Within r2SCAN0+SOC, Mg2Sn2P3Sb in C2 is found to have a computed E_gap of 2.4 eV.

In2ZrF6 in P-3m1, #164 was studied in r2SCAN+rVV10, where its computed E_gap equals 3.4 eV.